Simulation summary

WNi (P4/nmm) by r²SCAN → formation energy from the elements 0.1 eV/atom
orthorhombic O1 Si2 Ti5 (Immm) by r²SCAN → formation energy from the elements -1.1 eV/atom
NbSbSe4 (P2/m) by r2SCAN+rVV10 → formation energy from the elements -0.6 eV/atom
orthorhombic B2 Rh1 Sc3 (Pbcm) by GGA-PBEsol → formation energy from the elements -0.7 eV/atom
SrCu3O4 (Cmmm) by r2SCAN+U → formation energy from the elements -1.4 eV/atom
rhombohedral Bi2 Ge1 Mg1 (R-3m) by r2SCAN+rVV10 → formation energy from the elements 0.0 eV/atom
monoclinic Ba1 Ge1 O6 S1 (P2_1/m) by r²SCAN → formation energy from the elements -2.1 eV/atom
orthorhombic Ca1 Cu2 O3 (Pmmn) by r²SCAN → formation energy from the elements -1.6 eV/atom
orthorhombic Ba1 Mg1 Se6 Sn2 (P2_12_12_1) by r2SCAN+rVV10 → formation energy from the elements -1.0 eV/atom
tetragonal Ge2 N4 Zr1 (P4_122) by r²SCAN → formation energy from the elements -0.5 eV/atom
tetragonal In1 Mg1 N3 Si1 (P4_2nm) by r²SCAN → formation energy from the elements -0.9 eV/atom
orthorhombic Se2 Sr1 Te1 (Aea2) by r2SCAN+rVV10 → formation energy from the elements -1.1 eV/atom
monoclinic Fe1 Mg1 Mo2 O8 (P2) by r2SCAN+U → formation energy from the elements -2.1 eV/atom
monoclinic Hg2 S3 Zn1 (Cc) by r2SCAN+rVV10 → formation energy from the elements -0.5 eV/atom
NbMoMn4AlSn (P4/mmm) by r2SCAN+rVV10 → formation energy from the elements -0.1 eV/atom
orthorhombic Au1 Se1 Tl1 (Cmcm) by r²SCAN → formation energy from the elements -0.3 eV/atom
AuSb4P5 (P1) by r2SCAN+rVV10 → formation energy from the elements 0.0 eV/atom
tetragonal F2 Nb1 Te1 (P4/mmm) by r2SCAN+rVV10 → formation energy from the elements -2.1 eV/atom
orthorhombic Ag1 Co2 Cu2 La1 (Cmmm) by r²SCAN → formation energy from the elements 0.0 eV/atom
Ca2MnRuO6 (P21/c) by r²SCAN → formation energy from the elements -2.4 eV/atom
quadruple perovskite CaCu3Fe4O12 (Im-3) by r2SCAN+U → formation energy from the elements -1.5 eV/atom
monoclinic O5 Ti3 (P2_1/c) by r2SCAN+U → formation energy from the elements -3.2 eV/atom; vs experimental value: O5 Ti3 (α): formation enthalpy -2456 kJ/mol (298 K)
orthorhombic Hf3 N6 W1 (Pna2_1) by r²SCAN → formation energy from the elements -1.4 eV/atom
LuCuO3 (P212121) by r2SCAN+U → formation energy from the elements -2.3 eV/atom
LaCu3Sb2 (P4/nmm) by r2SCAN+rVV10 → formation energy from the elements -0.4 eV/atom
monoclinic C1 Pd1 (P2_1/m), spin-restricted by r2SCAN+rVV10 → formation energy from the elements 0.1 eV/atom
orthorhombic In1 O4 Pa1 (Pbcn) by r²SCAN → formation energy from the elements -3.0 eV/atom
tetragonal B1 Li1 O4 Si1 (I-4) by r²SCAN → formation energy from the elements -2.8 eV/atom
monoclinic H1 V2 Zr1 (C2) by r²SCAN → formation energy from the elements -0.2 eV/atom
rhombohedral B1 N3 Zn3 (R32) by r²SCAN → formation energy from the elements 0.0 eV/atom
monoclinic Co2 Sc2 Se5 (Cm) by r2SCAN+rVV10 → formation energy from the elements -1.2 eV/atom
triclinic Hf3 O20 Th7 (P1) by r²SCAN → formation energy from the elements -4.0 eV/atom